According to r2SCAN ΔSCF on r2SCAN+rVV10 geometries, a C atom (in C7H6O; bonded to 3 C) of reacted benzaldehyde (inserted into a surface Si-O bond) on surface of dried amorphous SiO2, with exposed Si atoms under strain and 1.4 free OH per square nanometre (0.69 nm⁻² coverage) (remark: not checked against measurements; one small patch, and a learned potential made the glass; the surface is metastable, as it has a lower form; other products may be lower) has a core-level C 1s binding-energy shift (relative to C bonded to 3 C in gaseous benzaldehyde) of -0.85 eV, an initial-state part of the C 1s shift (relative to C bonded to 3 C in gaseous benzaldehyde) of -0.12 eV and a final-state (screening) part of the C 1s shift (relative to C bonded to 3 C in gaseous benzaldehyde) of -0.73 eV.
According to r2SCAN ΔSCF on r2SCAN+rVV10 geometries, a C atom (in C2H5O; bonded to 3 H and C) of reacted MeCHO (turned into C2H5O (with H from the slab, on Si)) on hydrogen-passivated Si(100)-2×1 surface with a single H on every dimer atom (0.85 nm⁻² coverage) (remark: not checked against measurements; other products may be lower) has a core-level C 1s binding-energy shift (relative to C bonded to 3 H and C in gaseous MeCHO) of -1.81 eV, an initial-state part of the C 1s shift (relative to C bonded to 3 H and C in gaseous MeCHO) of -0.41 eV and a final-state (screening) part of the C 1s shift (relative to C bonded to 3 H and C in gaseous MeCHO) of -1.40 eV.